Simulation summary

1. Al2CaBa2As4 (C2/m), Cr at the Al position (CrAl): r2SCAN+rVV10 with HSE06 band edges unpaired-electron count n_unp at a net charge of +1 2, unpaired-electron count n_unp at a net charge of 0 3, unpaired-electron count n_unp at a net charge of -1 4
2. calcium dialuminate (C2/c), Li at the Ca position (LiCa): r2SCAN with HSE06 band edges unpaired-electron count n_unp at a net charge of 0 1, unpaired-electron count n_unp at a net charge of -1 0.00